Computed values

[DFT-r2SCAN] TmCoIn5 in P4/mmm: mean imaginary dielectric constant ε₂ due to interband transitions at wavelengths of 800 to 2500 nm = 31